At the r²SCAN+rVV10 level, Cs₅Sb₂I₂ in Cmce, orthorhombic shows an average Bader volume of Cs of 42.8 Å^3, an average Bader volume of Sb of 58.7 Å^3 and an average Bader volume of I of 61.6 Å^3.
At the r²SCAN+U level, BaMn₂Ru₄O₁₁ in C2/c, monoclinic shows an average Bader volume of Ba of 21.8 Å^3, an average Bader volume of Mn of 9.0 Å^3, an average Bader volume of Ru of 11.0 Å^3 and an average Bader volume of O of 11.2 Å^3.
According to r²SCAN, Na5TbW4O16 in I41/a has an average Bader volume of Na of 8.9 Å^3, an average Bader volume of Tb of 13.2 Å^3, an average Bader volume of W of 10.7 Å^3 and an average Bader volume of O of 16.6 Å^3.
According to r²SCAN+U+rVV10, C₄H₁₄N₂O₁₀Te₂V₂ in P-1, triclinic has an average Bader volume of N of 13.0 Å^3, an average Bader volume of H of 4.5 Å^3, an average Bader volume of V of 7.5 Å^3, an average Bader volume of C of 7.8 Å^3, an average Bader volume of O of 16.0 Å^3 and an average Bader volume of Te of 17.0 Å^3.
According to r²SCAN+rVV10, SrAgMnTe₃ in P2₁/m, monoclinic has an average Bader volume of Ag of 20.4 Å^3, an average Bader volume of Sr of 20.0 Å^3, an average Bader volume of Mn of 13.5 Å^3 and an average Bader volume of Te of 37.5 Å^3.
According to r²SCAN, Y₂HfN₃ in I4/mmm, tetragonal has an average Bader volume of Y of 12.6 Å^3, an average Bader volume of Hf of 11.9 Å^3 and an average Bader volume of N of 14.6 Å^3.
At the r²SCAN level, Li₁₁GeAs₅ in Cm, monoclinic shows an average Bader volume of Li of 3.8 Å^3, an average Bader volume of Ge of 20.7 Å^3 and an average Bader volume of As of 43.7 Å^3.
According to r²SCAN, Y₆MnSn₂ in P-62m, hexagonal has an average Bader volume of Y of 20.8 Å^3, an average Bader volume of Mn of 42.4 Å^3 and an average Bader volume of Sn of 45.3 Å^3.